tetragonal Ni4PtCo4 (I4/mmm, #139) by SevenNet-l3i5 (machine-learned potential) => minimum optical phonon frequency ω_min at the Γ point (imaginary modes negative) 132.9 cm⁻¹
monoclinic NiPd2CoGe8 (C2, #5) by MS-B86bl => electronic DOS in a window of about ±0.4 eV centered on the Fermi energy 0.356 states/eV per atom
orthorhombic ordered HgSe0.125Te0.875 (Pmm2, #25), +2.4% isotropic strain within the (001) plane by PBEsol => average volume per atom 34.3 Å³ per atom
tetragonal Na4TeO5 (I4, #79) by LDA (remark: doubtful: it includes the strain energy of another functional's geometry) => formation enthalpy -1.79 eV atom⁻¹
Hf2Sn2C3O (R-3m), at 15 GPa by vdW-DF-cx => average volume per atom 12.4 Å³ per atom
cubic In4Ir (Im-3m, #229) by PET-OMat-S (machine-learned potential) => bulk modulus B_0 65 GPa
triclinic RuCoSc10 (P-1, #2) by PBEsol (remark: doubtful: the average over energy may be far from the value at the Fermi level itself, and can even change the other way) => electronic DOS in a window of about ±0.4 eV centered on the Fermi energy 1.230 states/eV per atom
tetragonal InNiPd2 (P4/mmm, #123) by HSE06 => average volume per atom 15.3 Å³ per atom
TaMoNiAl9 (R3), at 10 GPa by r2SCAN => electronic DOS in a window of about ±0.4 eV centered on the Fermi energy 0.411 states/eV per atom
tetragonal Ag5Co4Nb (P4/mmm, #123) by PBEsol => density 10.05 g/cm3, nearest-neighbor distance averaged over all atoms 2.674 Å, a-axis length 2.674 Å, lattice parameter c 20.05 Å, d_avg (Ag site to first-shell neighbours) 2.685 Å
trigonal VTi2S2Se4 (P3m1, #156) by HSE06+D3(BJ) => electronic DOS in a window of about ±0.2 eV centered on the Fermi energy 0.065 states/eV per atom, near-E_F spin polarization 36.71 %, maximum atom-resolved spin moment 1.297 Bohr magnetons
SnGeSi6 (I-4), +2.4% biaxial strain in the (100) plane by r²SCAN-L => m_e* 0.28 m_0